r2SCAN+rVV10 gives Cl11Hg5Rb in No. 12 an E_f of -1.0 eV/atom.